First-principles data

formula & space group & system & method & lowest q = 0 optical phonon frequency ν$_{opt}$ (minus sign if imaginary) [1/cm] \\
\hline
BN & Fmm2, no. 42 & uniaxial [001] strain of -2% & rev-vdW-DF2 & 739.0 \\